[RPBE] single iridium adatom at an A-type step, with its square microfacet, on Co(0001) (remark: the same calculation in r2SCAN+rVV10 missed its lab check on barriers): hopping barrier on the upper terrace = 0.124 eV, hopping barrier along the step's foot = 0.564 eV, barrier for descending the step by a hop, from its upper edge = 0.979 eV, Ehrlich-Schwoebel barrier by a hop (descent saddle less terrace saddle) = 0.798 eV, barrier for descending the step by exchange, from its upper edge = 0.142 eV, Ehrlich-Schwoebel barrier by exchange (descent saddle less terrace saddle) = -0.038 eV
[HSE06 on r2SCAN geometries] In-Zn-O in the amorphous phase (In:Zn at. ratio 1:3), In atom (bonded to 6 O; 2.72 Å from the defect) at interstitial H (charge -1; as a hydroxyl; nearest metals Zn at 2.3 Å, Zn at 2.5 Å, Zn at 2.6 Å, In at 2.7 Å and Zn at 3.0 Å) (remark: such values missed their lab check, which had only other elements; a learned potential made the glass; it may ionize in a larger cell; metals trap two of the electrons, and in HSE06 such forms are almost never as stable as charge +1): quadrupole coupling C_Q of ¹¹⁵In = 141 MHz
[DFT (r2SCAN)] amorphous 4:1:1 indium-gallium-zinc oxide, Ga atom (bonded to 5 O; 3.96 Å from the defect) at an O vacancy (charge +2; the missing O was bonded to 2 In and 2 Zn; nearest metals In at 2.0 Å, Zn at 2.4 Å, In at 2.7 Å, Zn at 2.8 Å and In at 3.4 Å) (remark: not checked against measurements; a learned potential made the glass; includes a lasting rearrangement of the glass; without the cell's charged background, about 0.2 eV higher per unit of positive charge; with the core hole its sign may differ): initial-state Ga 1s binding-energy shift (relative to its element's mean in the defect-free film) = 0.09 eV, initial-state Ga 1s binding-energy shift (relative to the same atom without the defect) = 0.01 eV
[PBE0-D3(BJ)//ωB97X-D3(BJ)] gaseous BF(NH3), name: amminefluoroboron (remark: not checked against measurements): vertical ionization energy = 9.27 eV, adiabatic ionization energy = 6.81 eV